First-principles data

According to r2SCAN+rVV10, amorphous Si90Zr10 oxynitride with 90% N (remark: a learned potential made the glass) has a material density of 3.304 g/cm^3, a modulus of elasticity in tension of 219 GPa, a mean cation coordination number of 4.18, a mean bond length of 1.792 angstrom and a ΔE_f of -1.28 eV atom⁻¹.

According to DFT (r2SCAN), Co-Ni-Hf metallic glass (27 at.% Ni and 12 at.% Hf, balance Co) (remark: a learned potential made the glass) has a material density of 10.15 g/cm^3, a mean coordination number of 12.4, a mean bond length of 2.567 angstrom and a ΔE_f of -0.0407 eV atom⁻¹.

At the r2SCAN+rVV10 level, amorphous Ge40As25Se30Te5 (remark: a learned potential made the glass) shows a material density of 4.841 g/cm^3, a modulus of elasticity in tension of 34.5 GPa, a mean coordination number of 3.04, a mean bond length of 2.472 angstrom and a ΔE_f of -0.0278 eV atom⁻¹.

According to a learned potential, amorphous La65Si35 oxynitride with 20% N has a mass density ρ_m of 5.307 g/cm^3, an atomic density of 65.09 atoms/nm³ and a mean cation coordination number of 5.934.

At the r2SCAN+rVV10 level, a-Ge-Te-Sb-Sn (30 at.% Te, 15 at.% Sb and 5 at.% Sn, balance Ge) (remark: a learned potential made the glass) shows a material density of 5.638 g/cm^3, a modulus of elasticity in tension of 40.5 GPa, a mean coordination number of 3.36, a mean bond length of 2.674 angstrom and a ΔE_f of 0.0901 eV atom⁻¹.

At the r2SCAN+rVV10 level, amorphous Ge28As22Sb5Te45 (remark: a learned potential made the glass) shows a material density of 5.364 g/cm^3, a modulus of elasticity in tension of 25.9 GPa, a mean coordination number of 2.88, a mean bond length of 2.636 angstrom and a ΔE_f of 0.0635 eV atom⁻¹.

At the r2SCAN+rVV10 level, amorphous Si17Te83 (remark: a learned potential made the glass) shows a material density of 5.056 g/cm^3, a modulus of elasticity in tension of 16.8 GPa, a mean coordination number of 2.41, a mean bond length of 2.661 angstrom and a ΔE_f of 0.0630 eV atom⁻¹.

According to DFT (r2SCAN), Ti-Y-Si metallic glass (21 at.% Y and 15 at.% Si, balance Ti) (remark: a learned potential made the glass) has a material density of 4.493 g/cm^3, a mean coordination number of 11.8, a mean bond length of 3.015 angstrom and a ΔE_f of -0.114 eV atom⁻¹.